hexagonal Lu5Pb3 (P63/mcm) by DFT-r2SCAN => E_form -0.59 eV/atom
Ti3MoC4 (R-3m) by DFT-r2SCAN => E_form -0.75 eV/atom
SrGa4Se7 (Pc) by r2SCAN+rVV10 => E_form -0.97 eV/atom
tetragonal LaAg6Ga2 (P4/mmm) by DFT-r2SCAN => E_form -0.24 eV/atom